First-principles data

With r2SCAN meta-GGA, we obtain for ReBaO3 [P63/mmc, No. 194] a formation energy of -2.31 eV per atom.